First-principles data

1. gas-phase reaction La(NCO)3 → La(NCO)2 + NCO: PBE0-D3(BJ) La-N distance to the leaving ligand in the reactant 2.271 Å, total Wiberg-Mayer bond order to the leaving ligand 0.83, relaxed force constant of the bond that breaks 187 N/m, Bader charge on the leaving ligand in the reactant -0.74 e, electronic dissociation energy to unrelaxed fragments 508 kJ/mol
2. Zn in place of one Si atom 1.4 Å below the Si-terminated MnP-type RhSi(011) surface, axes b < a < c: RPBE on rescaled rev-vdW-DF2 geometries (remark: the same calculation in rev-vdW-DF2 missed its lab check on pure metals) substitution energy (Zn taken from solid Zn, Si returned to solid Si) 1.56 eV, segregation energy (from the like site 4.2 Å deep, negative if this site is favored) 0.04 eV
3. amorphous Ga-Zn mixed oxide with a molar Ga-to-Zn ratio of 5:1, O atom (bonded to 3 Ga; 3.26 Å from the defect) at an O vacancy holding two H (charge 0; as two H on metals; the missing O was bonded to 2 Ga and 2 Zn; nearest metals Zn at 1.8 Å, Ga at 2.0 Å, Ga at 2.1 Å, Zn at 2.3 Å and Ga at 3.3 Å): LAK on r2SCAN geometries (remark: such values missed their lab check; a learned potential made the glass) quadrupole coupling C_Q of ¹⁷O 5.42 MHz
4. gas-phase ion-pair dissociation e⁻ + CdCl₂ → CdCl⁺ + Cl⁻ + e⁻: r2SCAN-D4//ωB97X-D3(BJ) (remark: not checked against measurements) thermochemical threshold energy at 0 K 9.06 eV
5. Ga-substituted anatase TiO₂ with 2 Ga on the Ti sublattice and 1 vacancy on the O sublattice per 12 f.u., minimum-energy configuration among those examined, no residual stress, sp. gr. C2/m: DFT (PBEsol) (remark: not checked against measurements) lowest zone-center optical phonon (35-atom cell, no LO-TO splitting) 81 cm-1, highest zone-center optical phonon (35-atom cell, no LO-TO splitting) 910 cm-1
6. a shorted capacitor of wurtzite AlN (0001) between Si-ended CoSi2(111) electrodes, 8 cation planes thick, fluorite-type CoSi2 strained to fit the film, abrupt single-domain model: PBEsol with a finer k-mesh on r2SCAN+rVV10 geometries (remark: the same calculation in HSE06 missed its lab check; an electrode reconstructed) electron barrier (interface that the polarization points away from) 1.57 eV, electron barrier (interface that the polarization points toward) 1.96 eV, hole barrier (interface that the polarization points away from) 2.66 eV, hole barrier (interface that the polarization points toward) 2.27 eV
7. silylation channel of the gas-phase GeCl₄ + SiH₂Cl₂ reaction leading to GeCl₃SiHCl₂ + HCl: PW6B95-D3(BJ)//ωB97X-D3(BJ) (remark: not checked against measurements) activation enthalpy at 298 K (from separated reactants, singlet path) 239.3 kJ/mol
8. (001)-oriented polar orthorhombic Hf₀.₅Zr₀.₅O₂ (space group Pca2_1) between short-circuited boron-terminated TiB₂(0001) electrodes, 8 cation layers thick, ordered alloy, AlB₂-type TiB₂ strained to match the film, abrupt interfaces, single domain, polarization relative to cubic fluorite: r2SCAN+rVV10 (remark: this method missed its lab check; includes any change in the interface's bonding) change in the electron barrier on polarization switching (pointing away from the electrode minus toward it) -0.63 eV, change in the electron barrier on polarization switching (pointing away from the electrode minus toward it, scaled to a thick film) -0.51 eV, effective screening length -0.042 Å
9. gaseous SiBr3I, name: tribromoiodosilane: B2GP-PLYP-D3(BJ)//ωB97X-D3(BJ) vertical ionization energy 9.90 eV, adiabatic ionization energy 9.62 eV
10. elementary step Si₂H₆* → 2SiH₃* on the Mo(111) surface: RPBE//rev-vdW-DF2 (remark: not checked against measurements) reaction energy (each species adsorbed separately) -3.19 eV
11. SiTi (Pnma, #62), free-standing 0.73 nm thick (010) film, 4 ML thick: PBEsol on rescaled r2SCAN geometries (remark: not checked against measurements) excess energy over the bulk crystal (0 K) 0.547 eV/atom, excess energy per nominal surface area (0 K) 2.18 J/m²
12. cubic AlP, substitutional nickel impurity at the aluminum site: DFT (r2SCAN) distance from the Ni atom to its nearest neighbour, P (charge 0) 2.29 Å, displacement of the Ni atom from the lattice site (charge 0) 0.03 Å, distance from the Ni atom to its nearest neighbour, P (charge -1) 2.27 Å, displacement of the Ni atom from the lattice site (charge -1) 0.12 Å
13. Ta2Si (I4/mcm), randomly placed Ta atoms on Si sites, 6.2 per 100 lattice sites, or 19% of the Si sites, atoms at rest, averaged over directions: r2SCAN + Kubo-Greenwood on PBEsol geometries (remark: not checked against measurements; spin-orbit coupling, which is left out, would probably raise it; many defects may have changed form on relaxing) residual resistivity 135 μΩ cm, residual resistivity per defect concentration 22 μΩ cm per % of sites
14. a-HfSiO₄, one Kr atom, at the minimum-energy site of one simulation cell, centre 2.59 Å from the closest atom of the guest-free glass, closest contact Kr···O = 2.82 Å: r2SCAN on r2SCAN+rVV10 geometries (remark: not checked against measurements; a learned potential made the glass) solution energy (from the free gas, negative if bound) 0.56 eV
15. gas-phase DI channel e⁻ + RhH(PF₃)₄ → 2e⁻ + Rh(PF₃)₄⁺ + H: PBE0-D3(BJ)//ωB97X-D3(BJ) (remark: not checked against measurements) thermochemical threshold energy at 0 K 9.98 eV
16. AsGa, substitutional lead impurity at the gallium site: DFT (r2SCAN) unpaired electrons (charge +1) 0.0, unpaired electrons (charge 0) 1, local moment on the Pb atom (charge 0, in its PAW sphere) 0.10 μB
17. bare Pt(111), full inhibitor layer of acetic acid (bound by AcOH → C2H3O2* + ½ H2), 1.67 nm² cell, 7.2 molecules per nm²: r2SCAN+rVV10 (remark: this method missed its lab check on layers' densities and losses) mean reaction energy per molecule -0.52 eV, reaction energy of putting back the most weakly held molecule -0.42 eV
18. amorphous In-Ga mixed oxide with a molar In-to-Ga ratio of 1:1, In atom (bonded to 6 O; to 5 O without the defect; 2.75 Å from the defect) at an O vacancy holding two H (charge +2; as one H on metal and a hydroxyl; the missing O was bonded to 2 In and 1 Ga; nearest metals Ga at 1.9 Å, In at 2.3 Å, In at 2.3 Å, Ga at 3.6 Å and In at 3.7 Å): HSE06 on r2SCAN geometries (remark: such values missed their lab check, which had only other elements; a learned potential made the glass) quadrupole coupling C_Q of ¹¹⁵In 336 MHz
19. otherwise clean Si(001)-2×1, with one P atom in the nearest like top site that isn't bonded to the site, reaction H* + H* → H2(g) (recombinative desorption) at neighbouring atoms of two dimers in one row (Si-H and Si-H), 2.36 nm² cell: transition-state theory on rev-vdW-DF2//r2SCAN+rVV10 (remark: r2SCAN+rVV10 missed its lab check on barriers; a bare dimer is flat rather than buckled in some state; its electronic state is in doubt) log10 of the rate constant of crossing the barrier in s⁻¹ (400 °C) -0.9, log10 of the rate constant of crossing the barrier in s⁻¹ (600 °C) 2.5, log10 of the rate constant of crossing the barrier in s⁻¹ (800 °C) 4.7, log10 of the rate constant of crossing the barrier in s⁻¹ (1000 °C) 6.2
20. the aqueous oxidation of the Si-H bond of Si(OH)F2-H by peracetic acid, 3 further explicit waters, etchant at 1 mol/L, multistep oxidation: LC-ωPBE-D3(BJ)/SMD//B3LYP-D4 (remark: this method missed its lab check) Gibbs energy of the reactant complex relative to the separated reactants (25 °C) 22.2 kJ/mol, Gibbs energy of the first transition state relative to the separated reactants (Si-O forms and H transfer, 25 °C) 36.6 kJ/mol, Gibbs energy of the first intermediate relative to the separated reactants (adduct, 25 °C) 35.8 kJ/mol, Gibbs energy of the second intermediate relative to the separated reactants (adduct, 25 °C) 34.2 kJ/mol, Gibbs energy of the third transition state relative to the separated reactants (Si-O forms, 25 °C) 52.4 kJ/mol, Gibbs energy of the third intermediate relative to the separated reactants (adduct, 25 °C) 23.1 kJ/mol
21. β-Si3N4(0001) with 6.0 NH2 and 6.0 NH per nm², etch step (*N)2(*NH)Si(SH) + H2O(g) → (*N)2(*NH)Si(OH) + H2S(g) (H2O replacing SH), 1.50 nm² cell: HSE06-D3(BJ)//r2SCAN+rVV10 (remark: r2SCAN+rVV10 missed its lab check on barriers; a higher saddle may lie on the way) activation barrier (from the adsorbed state) 1.89 eV, transition-state energy (relative to the separated reactants) 1.50 eV, reverse barrier (from the adsorbed products) 2.39 eV
22. gas-phase dissociative electron attachment e⁻ + MoOCl(OEt) → MoOCl + OEt⁻: B2GP-PLYP-D3(BJ)//ωB97X-D3(BJ) (remark: not checked against measurements) thermochemical threshold energy at 0 K 2.63 eV
23. TiO₂ in the rutile structure with Al on 1 of the Ti sites and F on 1 of the O sites in 8 formula units, MoO₂-clamped (110) epitaxial film, most stable arrangement identified, space group P1, ideal rutile axis convention with a ≤ b: DFT (PBEsol) (remark: not checked against measurements) lattice constant a 4.741 Å, lattice constant b 4.746 Å, lattice constant c 2.773 Å, volume per formula unit 31.19 Å³, largest deviation of a cell angle from 90° 1.5 degrees
24. gas-phase fragmentation of precursor ion [InH₂(OH₂)]⁻ (a loose complex) to product ion [InH₂]⁻ by neutral loss of H₂O: ωB97M-V//ωB97X-D3(BJ) (remark: not checked against measurements) dissociation energy at 0 K 0.51 eV
25. the reaction SiCl2I2* → SiCl2I* + I* on Si-terminated hexagonal MoSi2(10-11): harmonic transition-state theory on rev-vdW-DF2 (remark: this method missed its lab check on barriers; the surface itself rearranges) log10 of the forward rate constant in s⁻¹ (200 °C) 8.0, log10 of the forward rate constant in s⁻¹ (300 °C) 8.8, log10 of the forward rate constant in s⁻¹ (400 °C) 9.4, log10 of the backward rate constant in s⁻¹ (300 °C, per site at unit coverages) -3.2, log10 of the reaction probability per collision from the gas (300 °C) -3.2
26. one Rh atom on a defect-free, freestanding hexagonal SiO₂ bilayer, in its adsorbed configuration: r2SCAN+rVV10 Bader charge of Rh 0.05 e, Hirshfeld moment of Rh 1.01 μB, net spin moment 1 μB, shortest Rh-O distance 2.49 Å, shortest Rh-Si distance 3.02 Å
27. hydroxylated MgO(111), with 13.1 bridging OH per nm², band of the symmetric C-H stretch of CH3 bonded to Si (3 modes per cell) at the reacting site after the step O-H* + SiMe3(NMe2) → O-SiMe3* + HNMe2, 0.9 nm² cell: r2SCAN+rVV10 (remark: such values missed their lab check in r2SCAN+rVV10; the product may have lower forms) harmonic wavenumber (intensity-weighted mean) 2992 cm-1, anharmonic wavenumber (Morse estimate) 2863 cm-1, harmonic wavenumber with D in place of H 2150 cm-1
28. GaP (F-43m, #216), coherent twin boundary on (111), rotational twin, periodic array with a spacing of 34 Å: DFT (r2SCAN) (remark: not checked against measurements) theoretical band gap narrowing 0.013 eV, valence band edge relative to the perfect crystal's 0.012 eV, conduction band edge relative to the perfect crystal's -0.001 eV
29. a-SiCN:H with 21 at.% H (modeled as Si₄₆N₃₂C₂₆H₂₈), one Xe atom, site: bottleneck of one cell, ring atoms: 9 Si, 4 C, 5 N, center to nearest atom of undisturbed glass: 1.3 Å, closest contact: Xe–H 2.36 Å: rev-vdW-DF2 on r2SCAN+rVV10 geometries (remark: not checked against measurements; the glass is a bond-switching model) barrier to permeation (highest point of the easiest path through the glass, relative to the free gas) 4.77 eV, barrier to diffusion (highest point of the easiest path through the glass, relative to the lowest site) 3.77 eV
30. GaF₃(01-12) plus one GaF₃ unit, reaction Ga* + 3 F* + Al(CH3)3(g) → GaF2(CH3)(g) + AlF(CH3)2(g) at the added Ga atom (originally bonded to 6 F), 2.01 nm² surface cell: r2SCAN+rVV10 (remark: this method missed its lab check on which materials etch) overall reaction energy per atom removed 1.38 eV
31. NbPd₂ (Immm, #71), r2SCAN-relaxed structure, a < b < c: PBEsol + Boltzmann transport with a constant relaxation time (remark: the same calculation in r2SCAN missed its lab check on Hall coefficients for a constant mean free path; the mean Hall coefficient's sign depends on the scattering that is assumed; so anisotropic that a polycrystal's value can lie far from the mean) ordinary weak-field Hall coefficient at 295 K (negative if electron-like) (field along a) 0.425 ×10⁻¹⁰ m³/C, ordinary weak-field Hall coefficient at 295 K (negative if electron-like) (field along b) -1.31 ×10⁻¹⁰ m³/C, ordinary weak-field Hall coefficient at 295 K (negative if electron-like) (field along c) 0.380 ×10⁻¹⁰ m³/C, ordinary weak-field Hall coefficient at 295 K (negative if electron-like) (averaged over directions) -0.167 ×10⁻¹⁰ m³/C
32. hydrogenated amorphous silicon nitride (SiN:H) with 20% H (modelled as Si44N62H26), reaction Si-H + H2O → Si-OH + H2 of one molecule with one Si-H bond, at one 1.48 Å bond picked as typical, with the attacked Si bonded to H at 1.48, N at 1.73, N at 1.74 and N at 1.81 Å, and the leaving H to 1 Si: r2SCAN on r2SCAN+rVV10 geometries (remark: the same calculation in r2SCAN+rVV10 missed its lab check on reaction energies; the glass is a bond-switching model) reaction energy (from the free gas and the empty glass, with the by-product removed to the gas, negative if favourable) -0.97 eV